Relaxed structures from a DFT study of these cases:
- a Si dangling bond (backed by two Si and one O) with Al in place of the Si near the interface of SiO2 on Si0.75Ge0.25(001) strained to Si
- a Si dangling bond (backed by two Si and one O) near the interface of SiO2 on Si0.75Ge0.25(001) strained to Si

They can include metastable forms and reference structures, such as a clean host or a free molecule. Learned potentials proposed many of the starting structures, and made any amorphous part.

A periodic cell (AlGe20H5O69Si112), relaxed in r2SCAN:
207
Lattice="10.8886 0 0 0 10.8886 0 0.5327 0.1803 30.2467" pbc="T T T"
O 2.855 8.134 0.193
O 8.353 2.71 0.273
Al 1.747 1.505 0.589
Si 1.648 7.086 0.618
Si 7.255 1.572 0.74
Si 4.171 4.01 0.74
Si 7.594 7.441 0.714
Si 4.016 9.214 0.692
Si 9.5 3.773 0.819
Si 9.305 9.22 0.782
Si 8.389 5.546 1.92
Si 5.648 2.724 2.031
Si 2.768 5.439 1.956
Si 0.156 8.216 2.028
Si 5.694 8.15 1.952
Si 2.976 10.866 2.002
Si 0.199 2.673 2.091
Si 8.318 10.887 2.107
Si 7.014 4.162 3.322
Si 4.273 6.77 3.283
Si 4.285 1.349 3.39
Si 9.731 1.321 3.435
Si 1.499 4.091 3.413
Si 9.737 6.802 3.394
Si 6.909 9.55 3.424
Si 1.551 9.566 3.363
Si 2.92 2.745 4.728
Si 8.377 2.774 4.703
Ge 5.586 5.424 4.75
Si 2.939 8.18 4.673
Si 8.345 8.188 4.724
Ge 0.163 5.441 4.826
Ge 0.169 10.839 4.82
Ge 5.594 10.9 4.844
Ge 6.985 6.837 6.15
Ge 1.555 1.392 6.163
Ge 7.031 1.428 6.164
Si 4.241 4.064 6.166
Si 9.674 4.063 6.184
Ge 1.597 6.854 6.155
Si 4.21 9.5 6.169
Si 9.668 9.489 6.186
Si 5.615 2.751 7.546
Si 2.92 5.443 7.549
Si 8.333 5.431 7.537
Si 0.168 8.172 7.542
Si 5.589 8.185 7.546
Si 2.885 10.874 7.545
Si 0.155 2.728 7.557
Si 8.357 10.894 7.552
Si 4.237 1.383 8.869
Si 9.686 1.372 8.934
Si 1.55 4.071 8.893
Si 6.986 4.086 8.917
Si 4.247 6.826 8.927
Si 9.696 6.798 8.88
Si 1.521 9.523 8.909
Si 6.964 9.541 8.894
Si 8.337 8.166 10.222
Si 2.924 2.741 10.267
Si 8.339 2.747 10.304
Ge 5.609 5.436 10.309
Ge 11.042 5.407 10.273
Si 2.889 8.199 10.288
Ge 5.565 10.908 10.273
Ge 11.039 10.865 10.316
Ge 1.578 1.379 11.689
Ge 6.924 1.417 11.711
Si 4.249 4.068 11.704
Si 9.694 4.069 11.711
Ge 1.547 6.792 11.683
Ge 7.016 6.837 11.703
Si 9.631 9.475 11.654
Si 4.204 9.57 11.69
Si 10.967 8.102 13.015
Si 5.59 8.237 13.006
Si 8.254 10.823 12.993
Si 11.077 2.723 13.055
Si 2.941 5.431 13.08
Si 8.37 5.434 13.104
Si 2.896 10.907 13.144
Si 5.566 2.782 13.171
Si 9.638 1.292 14.25
Si 1.449 9.433 14.318
Si 1.585 4.059 14.424
Si 4.297 6.889 14.38
Si 6.909 9.53 14.438
Si 7.007 4.139 14.509
Si 9.677 6.802 14.511
Si 4.214 1.423 14.574
Si 10.924 10.753 15.585
Si 8.404 2.652 15.703
Si 2.827 8.158 15.706
Ge 11.117 5.411 15.831
Si 8.296 8.219 15.813
Ge 5.794 5.741 15.852
Ge 5.606 10.919 15.915
Si 3.049 2.97 15.965
O 1.099 0.894 16.295
Si 10.101 3.617 16.993
Si 4.233 4.605 17.096
Si 1.838 6.577 17.136
Si 3.972 9.618 17.094
Si 9.444 9.761 17.097
Si 7.327 1.166 17.156
Si 0.829 1.999 17.451
O 2.338 2.618 17.464
Ge 6.957 7.189 17.511
O 3.054 5.611 17.664
O 8.396 10.909 17.658
H 3.042 10.544 17.798
O 5.048 3.989 18.365
H 9.666 3.983 18.353
O 10.02 8.972 18.418
O 6.838 2.024 18.456
O 1.125 7.214 18.456
Si 5.354 8.579 18.612
O 11.206 1.179 18.754
Si 6.353 3.419 19.118
O 7.576 4.491 19.169
O 9.604 6.428 19.21
Si 10.649 7.679 19.177
Si 8.022 6.047 19.401
O 5.934 9.884 19.449
O 4.782 7.551 19.769
Si 10.909 1.25 20.339
O 5.881 3.121 20.619
O 9.318 1.216 20.706
O 11.044 8.155 20.671
O 0.665 2.635 20.834
Si 5.614 10.457 20.936
O 4.616 0.833 20.99
O 7.744 6.358 20.987
O 0.674 10.801 20.997
O 3.259 3.033 21.138
Si 4.698 2.39 21.433
Si 4.562 7.715 21.371
O 1.592 5 21.566
Si 10.888 9.458 21.613
O 7.004 10.963 21.559
Si 1.786 3.381 21.716
O 3.035 7.306 21.706
Si 8.566 0.289 21.817
O 4.905 9.252 21.767
O 9.299 9.733 21.812
O 5.524 6.747 22.228
Si 7.013 6.163 22.429
Si 2.317 6.098 22.505
O 6.949 4.605 22.885
O 5.127 2.602 22.983
O 0.68 9.175 23.038
O 1.553 2.834 23.215
O 8.714 0.977 23.265
O 3.459 5.281 23.319
O 1.29 6.687 23.591
O 7.722 7.007 23.62
Si 6.146 3.546 23.823
H 2.006 3.236 23.963
Si 0.642 8.04 24.181
O 7.138 2.575 24.64
O 10.036 7.681 24.611
Si 8.009 1.215 24.693
O 5.301 4.395 24.92
Si 3.874 5.142 24.865
Si 8.548 7.255 24.993
O 7.076 10.814 25.074
O 2.708 4.201 25.494
O 1.45 8.572 25.451
O 3.969 6.584 25.57
O 9.199 1.446 25.755
O 8.556 5.874 25.854
O 7.956 8.463 25.907
O 5.428 8.769 25.995
H 2.929 10.563 25.968
Si 6.824 9.6 26.13
O 0.596 2.816 26.241
Si 2.178 9.461 26.582
Si 4.486 7.635 26.691
Si 10.05 2.294 26.826
Si 1.877 3.642 26.757
O 9.23 3.64 27.219
Si 8.816 5.203 27.304
O 3.224 8.431 27.317
O 2.849 2.63 27.571
O 1.064 10.057 27.58
O 6.843 10.317 27.589
O 1.49 4.914 27.671
O 5.062 4.035 27.803
O 5.263 6.738 27.811
O 10.339 1.286 28.05
O 10.01 6.054 28.041
O 7.427 5.263 28.139
O 5.073 1.389 28.195
Si 4.241 2.752 28.355
Si 5.844 5.344 28.401
Si 11.279 11.012 28.705
Si 6.086 0.239 28.764
Si 11.389 5.571 28.77
O 1.339 6.73 29.538
H 7.759 7.367 29.545
O 1.544 0.836 29.551
O 10.322 10.038 29.591
O 5.204 10.066 29.594
O 7.192 1.005 29.655
O 10.952 4.402 29.786
O 3.827 3.028 29.977
O 5.537 5.209 29.99

A periodic cell (AlGe20H5O69Si112, charge +1, net moment 1 μB), relaxed in r2SCAN:
207
Lattice="10.8886 0 0 0 10.8886 0 0.5327 0.1803 30.2467" pbc="T T T"
O 2.848 8.142 0.195
O 8.36 2.708 0.275
Al 1.789 1.549 0.544
Si 1.64 7.089 0.602
Si 7.253 1.571 0.723
Si 4.162 4.01 0.729
Si 7.59 7.444 0.698
Si 4.006 9.225 0.676
Si 9.511 3.769 0.803
Si 9.305 9.226 0.765
Si 2.763 5.442 1.948
Si 8.387 5.547 1.919
Si 5.645 2.724 2.019
Si 0.15 8.218 2.021
Si 5.691 8.155 1.952
Si 2.967 10.88 2.007
Si 0.214 2.67 2.09
Si 8.316 10.886 2.098
Si 7.009 4.163 3.307
Si 4.267 6.774 3.269
Si 1.544 9.571 3.349
Si 9.733 1.323 3.417
Si 4.287 1.354 3.384
Si 1.5 4.096 3.408
Si 9.735 6.805 3.387
Si 6.91 9.552 3.416
Si 2.922 2.75 4.734
Si 8.373 2.778 4.7
Ge 5.588 5.432 4.745
Si 2.937 8.182 4.673
Si 8.346 8.192 4.728
Ge 0.159 5.446 4.826
Ge 0.167 10.844 4.821
Ge 5.595 10.9 4.844
Ge 6.983 6.84 6.145
Ge 1.554 1.395 6.159
Ge 7.029 1.43 6.158
Si 4.245 4.074 6.161
Si 9.673 4.065 6.176
Ge 1.593 6.856 6.15
Si 4.209 9.504 6.163
Si 9.667 9.495 6.184
Si 5.617 2.758 7.549
Si 8.333 5.435 7.541
Si 0.168 8.175 7.547
Si 0.152 2.732 7.562
Si 2.921 5.448 7.553
Si 5.588 8.188 7.551
Si 2.885 10.877 7.55
Si 8.355 10.898 7.557
Si 4.237 1.389 8.867
Si 9.684 1.377 8.935
Si 1.55 4.075 8.891
Si 6.987 4.09 8.917
Si 4.246 6.831 8.927
Si 9.694 6.802 8.88
Si 1.522 9.526 8.91
Si 6.963 9.544 8.893
Si 8.336 8.169 10.23
Si 2.925 2.745 10.275
Si 8.338 2.75 10.314
Ge 5.611 5.442 10.317
Ge 11.043 5.412 10.28
Si 2.888 8.201 10.299
Ge 5.565 10.914 10.279
Ge 11.04 10.87 10.323
Ge 1.578 1.382 11.693
Ge 6.922 1.422 11.716
Si 4.25 4.073 11.707
Si 9.694 4.074 11.715
Ge 1.547 6.794 11.69
Ge 7.016 6.841 11.709
Si 9.632 9.479 11.657
Si 4.204 9.574 11.694
Si 10.966 8.106 13.024
Si 5.59 8.241 13.017
Si 8.253 10.826 13
Si 11.078 2.727 13.065
Si 2.942 5.433 13.091
Si 8.371 5.438 13.115
Si 5.567 2.788 13.181
Si 2.897 10.911 13.152
Si 9.635 1.297 14.254
Si 1.451 9.436 14.323
Si 1.586 4.061 14.433
Si 4.298 6.891 14.387
Si 6.911 9.534 14.445
Si 7.007 4.144 14.518
Si 9.678 6.806 14.519
Si 4.214 1.427 14.58
Si 10.924 10.758 15.591
Si 8.407 2.657 15.713
Si 2.828 8.162 15.714
Ge 11.118 5.414 15.841
Si 8.298 8.224 15.823
Ge 5.797 5.748 15.862
Ge 5.608 10.924 15.921
Si 3.051 2.974 15.977
O 1.098 0.911 16.283
Si 10.102 3.621 17.004
Si 4.235 4.609 17.107
Si 1.839 6.582 17.147
Si 3.974 9.623 17.098
Si 9.448 9.766 17.108
Si 7.328 1.171 17.165
Si 0.829 1.999 17.457
O 2.338 2.618 17.471
Ge 6.961 7.194 17.52
O 3.056 5.615 17.667
O 8.397 10.913 17.659
H 3.041 10.554 17.792
O 5.051 3.993 18.37
H 9.662 3.991 18.36
O 10.023 8.975 18.423
O 6.838 2.029 18.46
O 1.127 7.221 18.461
Si 5.355 8.586 18.619
O 11.201 1.166 18.746
Si 6.356 3.423 19.128
O 7.579 4.494 19.168
O 9.607 6.432 19.209
Si 10.651 7.684 19.187
Si 8.027 6.048 19.408
O 5.934 9.893 19.449
O 4.781 7.555 19.767
Si 10.911 1.249 20.337
O 5.884 3.125 20.627
O 9.321 1.217 20.704
O 11.044 8.158 20.679
O 0.67 2.639 20.809
Si 5.616 10.461 20.941
O 4.618 0.837 20.994
O 7.746 6.362 20.99
O 0.679 10.804 20.998
O 3.262 3.038 21.137
Si 4.698 2.393 21.438
Si 4.56 7.717 21.371
O 1.591 5.004 21.554
Si 10.893 9.464 21.622
O 7.008 10.964 21.559
Si 1.784 3.385 21.703
O 3.033 7.31 21.701
Si 8.569 0.294 21.819
O 4.908 9.253 21.766
O 9.304 9.74 21.824
O 5.521 6.745 22.223
Si 7.01 6.165 22.43
Si 2.314 6.099 22.497
O 6.95 4.607 22.887
O 5.126 2.606 22.989
O 0.688 9.179 23.045
O 1.536 2.836 23.199
O 8.713 0.991 23.264
O 3.458 5.281 23.308
O 1.29 6.684 23.588
O 7.714 7.012 23.622
Si 6.146 3.55 23.826
H 1.999 3.227 23.947
Si 0.642 8.037 24.18
O 7.135 2.581 24.649
O 10.035 7.676 24.605
Si 8.005 1.22 24.69
O 5.301 4.404 24.921
Si 3.872 5.146 24.853
Si 8.546 7.257 24.989
O 7.072 10.816 25.067
O 2.709 4.202 25.485
O 1.44 8.561 25.46
O 3.959 6.586 25.565
O 9.19 1.442 25.764
O 8.552 5.876 25.853
O 7.959 8.465 25.907
H 2.926 10.56 25.946
O 5.429 8.767 25.986
Si 6.824 9.599 26.117
O 0.586 2.824 26.226
Si 2.18 9.461 26.572
Si 1.868 3.649 26.738
Si 4.483 7.637 26.679
Si 10.046 2.298 26.819
O 9.227 3.642 27.226
Si 8.806 5.203 27.299
O 3.229 8.44 27.316
O 2.829 2.633 27.567
O 1.078 10.066 27.582
O 6.838 10.316 27.581
O 1.484 4.92 27.657
O 5.049 4.033 27.803
O 5.254 6.739 27.808
O 9.995 6.055 28.049
O 10.352 1.301 28.052
O 7.418 5.259 28.138
O 5.059 1.388 28.192
Si 4.226 2.749 28.336
Si 5.834 5.345 28.388
Si 6.083 0.241 28.747
Si 11.293 11.025 28.696
Si 11.384 5.575 28.754
O 1.333 6.734 29.528
H 7.747 7.36 29.534
O 1.556 0.846 29.554
O 7.187 1.011 29.642
O 5.205 10.072 29.59
O 10.333 10.053 29.588
O 10.964 4.405 29.782
O 3.802 3.014 29.975
O 5.523 5.205 29.982

A periodic cell (AlGe20H5O69Si112, charge +2), relaxed in r2SCAN:
207
Lattice="10.8886 0 0 0 10.8886 0 0.5327 0.1803 30.2467" pbc="T T T"
O 2.851 8.141 0.193
O 8.372 2.701 0.273
Al 1.816 1.565 0.512
Si 1.642 7.084 0.585
Si 7.259 1.566 0.705
Si 4.166 4.005 0.712
Si 7.591 7.435 0.683
Si 4.008 9.226 0.658
Si 9.311 9.222 0.745
Si 9.526 3.76 0.787
Si 2.769 5.438 1.936
Si 8.394 5.54 1.915
Si 5.695 8.152 1.949
Si 5.65 2.721 2.006
Si 0.153 8.215 2.01
Si 2.97 10.882 2.006
Si 0.231 2.661 2.088
Si 8.324 10.879 2.086
Si 7.014 4.157 3.293
Si 4.27 6.769 3.254
Si 1.548 9.567 3.334
Si 9.74 1.317 3.401
Si 4.296 1.353 3.373
Si 1.51 4.093 3.398
Si 9.742 6.801 3.376
Si 6.919 9.548 3.405
Si 2.932 2.747 4.733
Si 8.378 2.773 4.696
Ge 5.597 5.431 4.738
Si 2.944 8.176 4.671
Si 8.355 8.188 4.727
Ge 0.165 5.443 4.82
Ge 0.175 10.841 4.817
Ge 5.604 10.894 4.838
Ge 1.598 6.849 6.143
Ge 6.99 6.835 6.136
Ge 1.561 1.39 6.151
Ge 7.034 1.424 6.15
Si 4.256 4.074 6.152
Si 9.681 4.061 6.166
Si 4.217 9.501 6.153
Si 9.677 9.493 6.177
Si 5.626 2.756 7.549
Si 8.341 5.43 7.542
Si 0.177 8.171 7.549
Si 0.159 2.729 7.563
Si 2.931 5.444 7.554
Si 5.595 8.184 7.552
Si 2.894 10.872 7.551
Si 8.362 10.894 7.558
Si 4.245 1.388 8.861
Si 9.691 1.374 8.931
Si 1.559 4.071 8.886
Si 6.996 4.087 8.914
Si 4.253 6.828 8.923
Si 9.701 6.799 8.876
Si 1.531 9.521 8.907
Si 6.971 9.54 8.889
Si 8.343 8.164 10.237
Si 2.933 2.741 10.281
Si 8.345 2.746 10.321
Ge 5.621 5.44 10.323
Ge 11.053 5.408 10.285
Si 2.896 8.196 10.306
Ge 5.573 10.911 10.284
Ge 11.049 10.868 10.326
Ge 1.586 1.379 11.693
Ge 6.926 1.42 11.717
Si 4.259 4.07 11.707
Si 9.702 4.071 11.715
Ge 1.555 6.789 11.692
Ge 7.024 6.837 11.713
Si 9.64 9.476 11.657
Si 4.213 9.571 11.694
Si 10.973 8.103 13.033
Si 5.598 8.238 13.028
Si 8.26 10.822 13.006
Si 11.087 2.723 13.075
Si 2.95 5.428 13.101
Si 8.38 5.434 13.125
Si 5.575 2.787 13.191
Si 2.904 10.908 13.16
Si 9.639 1.295 14.256
Si 1.46 9.433 14.326
Si 1.594 4.057 14.439
Si 4.304 6.886 14.394
Si 7.015 4.142 14.527
Si 9.686 6.802 14.526
Si 6.92 9.532 14.452
Si 4.22 1.425 14.582
Si 10.931 10.756 15.598
Si 8.417 2.654 15.724
Si 2.835 8.158 15.723
Si 8.307 8.221 15.835
Ge 11.127 5.41 15.854
Ge 5.806 5.748 15.875
Ge 5.617 10.923 15.928
Si 3.06 2.97 15.991
O 1.101 0.922 16.27
Si 10.11 3.619 17.018
Si 4.245 4.606 17.121
Si 3.982 9.623 17.101
Si 9.459 9.763 17.122
Si 7.336 1.168 17.176
Si 1.847 6.581 17.161
Si 0.837 1.991 17.466
O 2.347 2.61 17.477
Ge 6.971 7.19 17.53
O 3.063 5.613 17.673
O 8.403 10.908 17.662
H 3.045 10.555 17.788
O 5.061 3.99 18.379
H 9.669 3.99 18.373
O 10.033 8.972 18.432
O 6.845 2.028 18.465
O 1.134 7.221 18.469
Si 5.361 8.585 18.626
O 11.206 1.141 18.739
Si 6.365 3.419 19.141
O 7.588 4.491 19.17
O 9.615 6.429 19.209
Si 10.66 7.681 19.202
Si 8.039 6.042 19.421
O 5.937 9.892 19.448
O 4.777 7.55 19.759
Si 10.922 1.236 20.335
O 5.895 3.117 20.636
O 9.332 1.205 20.7
O 11.05 8.153 20.691
O 0.684 2.632 20.784
Si 5.626 10.452 20.948
O 4.63 0.829 21.003
O 7.756 6.359 20.996
O 0.695 10.796 21
O 3.272 3.03 21.132
Si 4.704 2.385 21.446
Si 4.559 7.707 21.367
O 1.597 4.996 21.539
Si 10.91 9.461 21.636
O 7.023 10.948 21.558
Si 1.79 3.377 21.69
O 3.031 7.305 21.695
Si 8.581 0.29 21.824
O 4.919 9.239 21.765
O 9.324 9.739 21.845
O 5.517 6.723 22.205
Si 7.008 6.155 22.431
Si 2.316 6.09 22.488
O 6.959 4.597 22.886
O 5.13 2.601 22.996
O 0.714 9.172 23.054
O 1.531 2.826 23.183
O 8.716 1.004 23.261
O 3.462 5.272 23.297
O 1.293 6.668 23.583
O 7.689 7.011 23.628
Si 6.153 3.546 23.829
H 2 3.207 23.931
Si 0.643 8.018 24.177
O 10.026 7.663 24.57
Si 8.008 1.218 24.688
O 7.136 2.579 24.661
Si 3.876 5.144 24.841
O 5.308 4.409 24.92
Si 8.544 7.251 24.98
O 7.079 10.81 25.057
O 2.718 4.193 25.476
O 1.416 8.521 25.481
O 3.956 6.584 25.554
O 9.19 1.431 25.768
O 8.555 5.871 25.847
O 7.971 8.46 25.907
H 2.912 10.534 25.897
O 5.438 8.76 25.975
Si 6.832 9.592 26.103
O 0.586 2.822 26.211
Si 2.179 9.446 26.555
Si 1.868 3.645 26.721
Si 4.487 7.634 26.664
Si 10.05 2.295 26.811
O 9.233 3.638 27.227
Si 8.808 5.198 27.29
O 3.239 8.442 27.308
O 2.822 2.628 27.562
O 1.486 4.918 27.643
O 1.097 10.07 27.578
O 6.844 10.31 27.571
O 5.049 4.027 27.795
O 5.256 6.735 27.798
O 10.367 1.308 28.052
O 7.42 5.252 28.135
O 9.993 6.051 28.051
O 5.058 1.381 28.184
Si 4.225 2.742 28.315
Si 5.836 5.341 28.371
Si 6.089 0.238 28.728
Si 11.387 5.573 28.736
Si 11.304 11.027 28.684
O 1.337 6.732 29.516
H 7.741 7.346 29.523
O 1.563 0.839 29.559
O 7.19 1.01 29.629
O 5.213 10.072 29.583
O 10.341 10.052 29.577
O 10.981 4.404 29.777
O 3.799 3.003 29.967
O 5.522 5.201 29.97

A periodic cell (AlGe20H5O69Si112), relaxed in r2SCAN:
207
Lattice="10.8886 0 0 0 10.8886 0 0.5327 0.1803 30.2467" pbc="T T T"
O 2.852 8.145 0.178
O 8.347 2.708 0.259
Si 1.659 7.085 0.614
Si 7.255 1.569 0.746
Si 4.259 4.063 0.694
Si 7.558 7.412 0.737
Si 4.011 9.223 0.672
Al 1.449 1.227 0.771
Si 9.473 3.781 0.817
Si 9.251 9.178 0.775
Si 2.799 5.437 1.926
Si 8.373 5.536 1.943
Si 5.664 2.747 2.032
Si 0.148 8.212 2.009
Si 5.672 8.155 1.953
Si 2.986 10.824 2.048
Si 0.118 2.685 2.147
Si 8.313 10.878 2.107
Si 4.257 6.773 3.287
Si 4.284 1.372 3.381
Si 1.518 4.091 3.387
Si 7.016 4.151 3.352
Si 9.736 6.801 3.391
Si 1.534 9.534 3.387
Si 6.897 9.548 3.422
Si 9.685 1.307 3.48
Si 2.912 2.744 4.728
Si 8.352 2.764 4.746
Si 2.924 8.16 4.695
Si 8.337 8.184 4.722
Ge 0.166 5.43 4.81
Ge 5.576 5.426 4.753
Ge 0.161 10.831 4.832
Ge 5.579 10.901 4.837
Ge 1.55 1.39 6.165
Ge 7.003 1.416 6.186
Si 4.231 4.064 6.168
Si 9.677 4.06 6.187
Ge 1.582 6.835 6.167
Ge 6.978 6.834 6.152
Si 4.199 9.498 6.169
Si 9.654 9.481 6.192
Si 8.329 5.428 7.536
Si 0.155 8.162 7.546
Si 5.581 8.183 7.545
Si 2.877 10.87 7.547
Si 0.15 2.723 7.562
Si 5.595 2.748 7.557
Si 2.909 5.432 7.559
Si 8.343 10.884 7.56
Si 4.222 1.378 8.878
Si 9.676 1.367 8.935
Si 1.542 4.061 8.902
Si 6.979 4.082 8.916
Si 4.239 6.823 8.926
Si 9.684 6.792 8.887
Si 1.511 9.516 8.908
Si 6.953 9.533 8.901
Si 8.326 8.159 10.227
Si 2.913 2.733 10.277
Si 8.329 2.742 10.304
Ge 5.602 5.432 10.308
Ge 11.033 5.4 10.277
Si 2.88 8.194 10.287
Ge 5.555 10.903 10.276
Ge 11.029 10.859 10.315
Ge 1.566 1.37 11.693
Ge 6.915 1.413 11.71
Si 4.242 4.064 11.705
Si 9.684 4.062 11.713
Ge 1.538 6.787 11.683
Ge 7.005 6.83 11.707
Si 9.621 9.47 11.655
Si 4.193 9.563 11.692
Si 10.957 8.097 13.014
Si 5.58 8.231 13.006
Si 8.244 10.818 12.993
Si 11.066 2.716 13.057
Si 2.933 5.426 13.079
Si 8.36 5.428 13.105
Si 2.886 10.899 13.145
Si 5.558 2.777 13.171
Si 9.626 1.286 14.251
Si 1.439 9.425 14.318
Si 1.576 4.053 14.422
Si 4.288 6.882 14.379
Si 6.899 9.525 14.437
Si 6.997 4.132 14.51
Si 9.667 6.797 14.509
Si 4.205 1.417 14.572
Si 10.915 10.748 15.584
Si 8.394 2.647 15.704
Si 2.818 8.151 15.704
Ge 11.108 5.408 15.826
Si 8.288 8.215 15.811
Ge 5.787 5.736 15.85
Ge 5.597 10.913 15.914
Si 3.042 2.967 15.96
O 1.092 0.895 16.284
Si 10.091 3.615 16.988
Si 4.225 4.599 17.093
Si 1.83 6.57 17.132
Si 3.964 9.61 17.092
Si 9.436 9.756 17.096
Si 7.318 1.159 17.155
Si 0.821 1.999 17.439
O 2.33 2.615 17.459
Ge 6.949 7.182 17.508
O 3.046 5.604 17.66
O 8.387 10.902 17.656
H 3.034 10.536 17.796
H 9.658 3.979 18.349
O 5.037 3.981 18.361
O 1.117 7.209 18.45
O 10.011 8.965 18.415
O 6.826 2.016 18.455
Si 5.342 8.566 18.61
O 11.192 1.181 18.739
Si 6.341 3.411 19.117
O 7.565 4.482 19.166
O 9.597 6.419 19.2
Si 10.641 7.671 19.172
Si 8.014 6.039 19.393
O 5.923 9.871 19.446
O 4.766 7.537 19.764
Si 10.901 1.245 20.325
O 5.866 3.111 20.616
O 9.312 1.202 20.692
O 11.038 8.146 20.665
O 0.655 2.626 20.831
Si 5.612 10.436 20.938
O 4.617 0.815 20.999
O 7.737 6.355 20.977
O 0.676 10.795 20.969
O 3.249 3.005 21.152
Si 4.693 2.373 21.438
Si 4.552 7.695 21.368
O 1.591 4.987 21.551
Si 10.899 9.457 21.6
O 7.008 10.934 21.552
Si 1.775 3.369 21.717
O 3.025 7.295 21.708
Si 8.566 0.279 21.811
O 4.907 9.23 21.767
O 9.313 9.73 21.822
O 5.512 6.716 22.215
Si 7.008 6.148 22.417
Si 2.298 6.087 22.502
O 6.959 4.587 22.869
O 5.132 2.59 22.984
O 0.721 9.184 23.013
O 8.704 0.985 23.249
O 1.523 2.84 23.22
O 3.43 5.278 23.333
O 1.242 6.673 23.563
O 7.71 6.997 23.608
Si 6.151 3.54 23.817
H 1.986 3.233 23.967
Si 0.638 8.048 24.153
O 7.137 2.573 24.644
O 10.012 7.757 24.565
Si 8.02 1.219 24.686
O 5.308 4.408 24.897
Si 3.873 5.141 24.871
Si 8.552 7.259 24.968
O 7.105 10.812 25.086
O 1.462 8.544 25.425
O 2.724 4.186 25.514
O 3.972 6.584 25.574
O 9.23 1.464 25.721
O 8.637 5.866 25.803
O 7.926 8.428 25.909
O 5.405 8.804 25.974
H 2.861 10.58 26
Si 6.822 9.594 26.131
O 0.645 2.768 26.295
Si 2.143 9.44 26.58
Si 4.485 7.655 26.679
Si 10.068 2.281 26.825
Si 1.923 3.615 26.793
O 9.267 3.642 27.21
Si 8.867 5.212 27.267
O 3.212 8.434 27.311
O 2.918 2.633 27.607
O 0.983 9.98 27.564
O 6.852 10.289 27.601
O 5.128 4.097 27.744
O 1.523 4.886 27.702
O 5.298 6.792 27.797
O 10.288 1.237 28.038
O 10.057 6.057 28.013
O 5.164 1.436 28.142
O 7.477 5.318 28.085
Si 4.338 2.806 28.344
Si 5.897 5.396 28.369
Si 11.154 10.905 28.682
Si 6.1 0.251 28.752
Si 0.523 5.565 28.774
O 1.354 6.731 29.535
O 10.158 9.93 29.521
O 1.384 0.654 29.629
H 7.755 7.346 29.56
O 5.169 10.116 29.584
O 7.21 0.977 29.673
O 10.944 4.419 29.805
O 4.023 3.128 29.931
O 5.641 5.282 29.971
